{"compound": "Co(0001) (clean surface)", "system": "surface Co atom (bonded to H and 9 Co; level with the adsorbate-free surface's top heavy atom; one of 2 alike) beside reacted BuSH (split into C4H9S (on Co) and H (on Co)), coverage 1.19 per nm²", "method": "r2SCAN ΔSCF on r2SCAN+rVV10 geometries", "remark": "its lab check passed, but had no case like this; other products may be lower; about the mean of a spin-split line", "ΔBE(Co 2p3/2) vs. the substrate peak [eV]": -0.07, "Co 2p3/2 BE shift from the substrate line (initial-state part only) [eV]": -0.09, "final-state term of ΔE_B(Co 2p3/2) relative to the substrate peak [eV]": 0.02}